crystal & space group & case & theory & remark & result & experiment \\
\hline
Be1 P1 S1 Sc1 & P3m1 & - & r2SCAN+rVV10 & - & net magnetic moment 0.00 μB/atom & - \\
Ru2VO5 & Pmn21 & - & r2SCAN+U & - & calculated band gap 0.00 eV & - \\
BAsO3 & P21/c & - & the learned potential PET-MAD, at its own relaxed structure and not DFT's & - & volume in a learned potential, at its own relaxed structure 14.14 Å³ per atom; formation energy in a learned potential, at its own relaxed structures -1.860 eV per atom; energy above rivals in a learned potential, at its own relaxed structures 45 meV per atom & - \\
Si$_{4}$C$_{4}$HF & P3m1 & - & r2SCAN & - & net magnetic moment 0.00 μB/atom & - \\
Be2 Cd1 O3 & Pbcn & - & r2SCAN & - & formation energy -2.34 eV/atom & - \\
Hf1 Mn1 Sn2 & Pbam & - & PET-OMat, harmonic, on a structure that the potential relaxed and DFT didn't & - & lowest optical phonon at Γ (negative if imaginary) by a learned potential 30 cm⁻¹; highest phonon at Γ without the LO shift by a learned potential 242 cm⁻¹; lowest phonon among the waves that double the cell (negative if imaginary) by a learned potential 27 cm⁻¹; most imaginary phonon (negative, or 0 if there is none) by a learned potential 0 cm⁻¹; top of the phonon spectrum by a learned potential 243 cm⁻¹; mean phonon frequency by a learned potential 132 cm⁻¹ & - \\
Au2 Mn1 Pd2 & C2/m & double counting: fixed, bands: r2scan, kelvin: 600 & r2SCAN+DMFT at 600 K with a fixed double counting, paramagnetic & - & paramagnet's gap by DMFT 0.0 eV; paramagnet's largest lasting local moment along one axis by DMFT 4.05 μB; largest instantaneous local moment along one axis by DMFT 4.14 μB & - \\
Ba1 O1 & F-43m & - & r2SCANh & - & calculated least direct gap 4.62 eV; density 4.91 g/cm³; energy above competing phases 99 meV/atom & Ba1 O1 (NaCl type, Fm-3m): smallest direct gap 3.98 eV (single crystal, 2 K, direct gap at X point); Ba1 O1 (rock salt, Fm-3m): density 5.992 g/cm³ (298 K, X-ray density) \\
Ag2 O6 Pa1 Sb1 & R3 & - & r2SCAN & - & volume 14.6 Å³/atom & - \\
B5C2 & Aea2 & - & r2SCAN & - & bulk modulus 265 GPa & - \\
In1 Nb2 & I4/mmm & - & r2SCAN & - & calculated band gap 0.00 eV & - \\
CoCr3Te6 & P-31m & - & r2SCAN & - & density 6.62 g/cm³; energy above competing phases 44 meV/atom; cohesive energy 3.22 eV/atom; states at Fermi level 0.35 per eV per atom & - \\
Cl1 F4 K1 Rb2 Se1 Zr1 & I4mm & - & diffusion Monte Carlo on cohesion (with LDA's fixed nodes) & - & cohesive energy by diffusion Monte Carlo 4.50 eV per atom & - \\
Ba2 Cr1 O6 Ru1 & R-3m & - & r2SCAN & - & formation energy -2.41 eV/atom & - \\
Mn1 O4 U1 & Imma & - & r2SCAN+U & - & largest atomic moment 4.12 μB; magnetisation 0.75 T; lead of parallel spins over the best other order 5 meV per magnetic atom & - \\
Cu1 F2 Mg1 O1 & P2/m & - & r2SCAN & - & calculated least direct gap 0.64 eV & - \\
Hg1 Nb1 Se3 & P1 & - & r2SCAN+rVV10 & - & formation energy -0.66 eV/atom & - \\
O24 Sr8 Tc3 Ti5 & Pmmm & - & r2SCAN+U & - & volume 12.1 Å³/atom & - \\
Pt1 Se3 W1 & P2$_{1}$ & - & r2SCAN+rVV10 & - & volume 22.3 Å³/atom & - \\
Ba1 Co2 O5 Ru1 & Cm & - & r2SCAN+U & - & density 6.15 g/cm³; energy above competing phases 50 meV/atom; states at Fermi level 0.18 per eV per atom & - \\
Mg2Ni2AlRuO8 & Cmm2 & - & r2SCAN+U & - & calculated band gap 1.55 eV & - \\
In6 Mg1 Na8 S16 Ti1 & P2/m & - & HSE06 & - & calculated band gap 1.70 eV & - \\
Co1 Fe1 N4 Sr4 & P2$_{1}$/m & - & PET-OMat, harmonic, on a structure that the potential relaxed and DFT didn't & - & lowest optical phonon at Γ (negative if imaginary) by a learned potential 24 cm⁻¹; highest phonon at Γ without the LO shift by a learned potential 838 cm⁻¹; lowest phonon among the waves that double the cell (negative if imaginary) by a learned potential 12 cm⁻¹; most imaginary phonon (negative, or 0 if there is none) by a learned potential 0 cm⁻¹; top of the phonon spectrum by a learned potential 838 cm⁻¹; mean phonon frequency by a learned potential 245 cm⁻¹ & - \\
Ba2Sb & I4/mmm & - & r2SCAN+rVV10 & - & density 4.70 g/cm³; energy above competing phases 62 meV/atom; cohesive energy 3.48 eV/atom; states at Fermi level 0.34 per eV per atom & density 5.23 g/cm³ (La2Sb type, X-ray diffraction) \\
Ag2 Ca1 Hf1 O4 & P2/c & - & r2SCAN & - & formation energy -2.32 eV/atom & - \\
AsTeCl & Pnma & - & HSE06 & - & calculated band gap 1.08 eV & - \\
Cd1 O2 Zr2 & I4/mmm & (105) face & r2SCAN & - & surface energy 1.14 J/m2 & - \\
O4 V3 & P2/c & - & r2SCAN & - & formation energy -2.51 eV/atom & - \\
zinc-blende SnSi & - & - & r2SCAN & - & net magnetic moment 0.00 μB/atom & - \\
Nb2S3 & P21/m & - & r2SCAN & - & density 5.14 g/cm³; energy above competing phases 80 meV/atom; cohesive energy 5.61 eV/atom; states at Fermi level 0.43 per eV per atom & Nb2S3 (phase not stated): density 6 g/cm³ (x-ray) \\
PNTe & Pca21 & - & r2SCAN+rVV10 & - & volume 18.8 Å³/atom & - \\
Bi1 O5 Ru1 & C2/c & - & r2SCAN+rVV10 & the magnetic order is undecided & largest atomic moment 0.10 μB; magnetisation 0.02 T; size of the spin polarisation at Fermi level 21 %; lead of parallel spins over the best other order 1 meV per magnetic atom & - \\